Zr5AlSn3 in P63/mcm by HSE06 → D(E) averaged from about 0.4 eV below to about 0.4 eV above EF 0.518 states/eV per atom